Simulation summary

formula; space group; case; method; remark; result
strontium aluminum arsenide SrAl2As2; P63/mmc; (11-20)-oriented surface, 6.0 Å thick; r²SCAN; -; "mean nearest-neighbor separation 2.544 Å; extent of the slab's atomic coordinates along the surface normal 4.312 Å; shortest interatomic contact 2.371 Å"
MoAl3Cu2; Imm2; -; r²SCAN; doubtful: it includes the strain energy of another functional's geometry; ΔE_mix vs. R32 MoAl5 and R32 MoCu5 -187.2 meV/atom
Pd8Ag intermetallic; I4/mmm; -; PET-OMAD-S (machine-learned potential); -; average volume per atom 14.7 Å³/atom
In3GaTeSeS2; Pm; -; PBEsol; -; Debye temperature from elastic constants 209.0 K
ZrCoNiSn; F-43m; (110) surface, 11.0 Å film; MACE-MPA-0 (machine-learned potential); -; γ_surf 1.36 J m-2
ordered CuI0.25Cl0.75; P-43m; -; LDA; -; "polycrystalline longitudinal elastic wave velocity v_l 3.912 km/s; v_t (polycrystal) 1.479 km/s; Debye temperature from elastic constants 184.2 K"
gamma′-TaCo3; -; substitutional rhenium impurity at the tantalum site (Re_Ta), 1/8 substitution; r²SCAN; -; ΔE_sub 1.05 eV
ordered Mg0.5Hg0.5I; -; (11-20)-cut slab, slab thickness of about 8 Å, indexed in the ordered cell, I atoms nearest the surface replaced with Br; HSE06+D3(BJ); -; CBM depth below vacuum 2.80 eV